Task: estimate the r²SCAN result for an O vacancy with added F near the interface of SiO2 on the polar faces of GaN (0.7 Å into the amorphous SiO2 from interface 1, the Ga face, (0001), of GaN against SiO2) (remark: one site in one model; not checked against measurements).
Answer: binding energy (positive if bound) relative to a free F atom (charge +1 before and after) 6.76 eV, binding energy (positive if bound) relative to a free F atom (charge 0 before and after) 5.53 eV, binding energy (positive if bound) relative to a free F atom (charge -1 before and after) 5.31 eV, binding energy (positive if bound) relative to a free F atom (Fermi level at the VBM of GaN) 5.39 eV, binding energy (positive if bound) relative to a free F atom (Fermi level at mid-gap of GaN) 6.56 eV and binding energy (positive if bound) relative to a free F atom (Fermi level at the CBM of GaN) 5.53 eV

Q: What does r²SCAN give for Li on Sn's site in rutile SnO2 (P42/mnm)?
A: The distance from the Li atom to its nearest neighbour, O (charge -1) is 2.05 Å, the displacement of the Li atom from the lattice site (charge -1) is 0.01 Å, the distance from the Li atom to its nearest neighbour, O (charge -2) is 2.05 Å, the displacement of the Li atom from the lattice site (charge -2) is 0.01 Å, the distance from the Li atom to its nearest neighbour, O (charge -3) is 2.07 Å and the displacement of the Li atom from the lattice site (charge -3) is 0.02 Å.